Calculated properties

Si dangling bond (two O neighbors and one Si neighbor) near the interface between SiO2 and Si0.75Ge0.25(110) pseudomorphically strained to Si, 1.4 Å into the amorphous SiO2 from interface 1, total charge 0, reaction: Si-H + HCl → Si-Cl + H2 by r2SCAN+rVV10 (remark: one path at one site in one model; the products have a lower arrangement; not checked against measurements) -> product-state energy referenced to the isolated neutral passivated defect and gaseous HCl -0.34 eV
a Ge dangling bond (backed by two Ge and one O) near the interface of GeO2 on Ge(001), 0.9 Å into the Ge from interface 1, total charge 0, reaction: among the atoms of Ge-H + HCl, a step that breaks Ge-H and O-H and forms Ge-Cl and H-H by RPBE (remark: one path at one site in one model; the products have a lower arrangement; not checked against measurements) -> product-state energy referenced to the isolated neutral passivated defect and gaseous HCl 2.03 eV
threefold-coordinated Si atom bonded to two Si and one O, close to the HfSiO4/Si(001) interface, 0.7 Å into the Si from interface 1, the upper (001) face of Si against HfSiO4, total charge 0, reaction: Si-H + HCl → Si-Cl + H2 by HSE06 (remark: one path at one site in one model; the products have a lower arrangement; not checked against measurements) -> product-state energy referenced to the isolated neutral passivated defect and gaseous HCl 0.47 eV